Computed values

crystal; system; functional; mean frequency-normalised phonon broadening at 300 K from Boltzmann transport with the PBEsol functional [%]; κC/(κP + κC) at T = 300 K (PBEsol phonon BTE) [%]
MAX-phase V2GaN; temperature: 300; Boltzmann equation in PBEsol; 0.70; 1.00